compound & symmetry & system & functional & result & measured \\
\hline
2H-gallium(III) arsenide & - & - & GFN1-xTB (tight binding) & frequency of the lowest Γ-point optical mode (negative values denote imaginary frequencies) 46.44 cm^-1 & - \\
WMo & No. 65 & +1.6% biaxial strain in the (100) plane & GGA-PBEsol & frequency of the lowest Γ-point optical mode (negative values denote imaginary frequencies) 142.1 cm^-1 & - \\
ordered PbS$_{0.25}$Se$_{0.25}$Te$_{0.5}$ & Pm & - & rVV10 & frequency of the lowest Γ-point optical mode (negative values denote imaginary frequencies) 20.14 cm^-1 & - \\
lead diiodide & - & 2D slab & GGA-PBE & frequency of the lowest Γ-point optical mode (negative values denote imaginary frequencies) 53.66 cm^-1 & - \\
ScGaAl2O6 & P-3m1 & - & GGA-PBEsol & frequency of the lowest Γ-point optical mode (negative values denote imaginary frequencies) 114.1 cm^-1 & - \\
cubic perovskite BaMoO$_{3}$ & No. 221 & at 2 GPa & GGA-PBEsol & frequency of the lowest Γ-point optical mode (negative values denote imaginary frequencies) 141.9 cm^-1 & - \\
hexagonal diamond elemental silicon & No. 194 & -1.2% uniaxial strain along [1-100] & modified Tersoff (force field) & frequency of the lowest Γ-point optical mode (negative values denote imaginary frequencies) 196.8 cm^-1 & - \\
AgAuS & No. 63 & - & DFT-LDA & frequency of the lowest Γ-point optical mode (negative values denote imaginary frequencies) 26.21 cm^-1 & - \\
cubic SrTiO3 & Pm-3m & -1% uniaxial strain along [001] & GGA-PBEsol & frequency of the lowest Γ-point optical mode (negative values denote imaginary frequencies) -95.80 cm^-1; average high-frequency dielectric constant 6.368 & unstrained SrTiO3 (perovskite, Pm-3m): electronic permittivity 5.2 \\
Nb$_{3}$AsP$_{2}$ & No. 8 & - & PET-MAD-S 1.6 (machine-learned potential) & frequency of the lowest Γ-point optical mode (negative values denote imaginary frequencies) 117.8 cm^-1 & - \\
scheelite lanthanum orthoniobate & - & at 3 GPa & PET-MAD-S 1.6 (machine-learned potential) & frequency of the lowest Γ-point optical mode (negative values denote imaginary frequencies) 74.07 cm^-1 & - \\
Al$_{2}$PAs & No. 160 & +3% biaxial strain in the (0001) plane & GGA-PBEsol & frequency of the lowest Γ-point optical mode (negative values denote imaginary frequencies) 87.83 cm^-1; average high-frequency dielectric constant 9.175 & - \\